DFT results

| crystal | symmetry | method | magnetic moment [μ_B/atom] |
|---|---|---|---|
| Co4Mn3Ge | P4/mmm | DFT-r2SCAN | 1.6 |